DFT results

Formula; Symmetry; Case; Theory; Result
CdI2-type nickel(IV) oxide; -; +3% uniaxial deformation along [0001]; DFT (LDA); calculated energy gap 0.92 eV
MgRh4Al3; I41/amd, tetragonal; -; DFT-PBEsol; "density of electronic states g(E) within roughly 0.4 eV on either side of the Fermi level 0.193 states/eV per atom; total-energy difference E − E(ordered P4/mmm) -0.717 meV per atom"
MnGa2S2Se2; P1, triclinic; -; DFT (r2SCAN); formation energy from the elements -0.87 eV per atom
W; Fd-3m; -; DFT-PBEsol; density of electronic states g(E) within roughly 0.2 eV on either side of the Fermi level 1.396 states/eV per atom
Ti2Nb2CoAl7; Imm2, orthorhombic; -; DFT-PBEsol; formation energy from the elements -0.37 eV per atom
Cd3Pb4S3Se4; R3m, rhombohedral; -; SevenNet-0 (machine-learned potential); formation energy from the elements -0.52 eV per atom
Hf2AgAs4; P-4m2; -; DFT (r2SCAN); "D_calc 9.266 g/cm^3; mean nearest-neighbor separation 2.684 Å; a 3.711 Å; lattice parameter c 9.948 Å; ⟨d_NN⟩ (Ag site, 4-fold coordination) 2.647 Å"
Al6N5Sb; R3, rhombohedral; -; vdW-DF2; softest optical mode frequency at q = 0 (negative if unstable) 123.2 cm⁻¹